Simulation summary

Within HSE06, Mg$_4$WTe$_3$O$_{16}$ (C2) is found to have an energy of mixing from MgWO4 and MgTeO4 in the P2/c structure of -2.956 meV/atom.